PET-MAD-S 1.6+D3(BJ) (machine-learned potential) run on KSbS2 (space group C2/c, #15) finished: average volume per atom = 29 Å³/atom
DFT-PBEsol run on Mg4VO5 (space group I4/m, #87) (remark: not the ground state) finished: average volume per atom = 9 Å³/atom
HISS+SOC run on Sc2Pt3Zn (space group P-3m1, #164) finished: average volume per atom = 16 Å³/atom
MS-PBEl run on Ni2AgAu (space group P2/m, #10) finished: average volume per atom = 14 Å³/atom
PET-OMat-S (machine-learned potential) run on Ti2AlN (space group P6_3/mmc, #194) finished: average volume per atom = 13 Å³/atom
DFT (LDA) run on In7As3Sb4 (space group R3m, #160) finished: average volume per atom = 31 Å³/atom
hybrid DFT (HSE06) run on Tl2SeSO5 (space group P1, #1) finished: average volume per atom = 21 Å³/atom
PBEsol+D3(BJ) run on Cu3AsTe4 (space group P-43m, #215), at 0.5 GPa finished: average volume per atom = 25 Å³/atom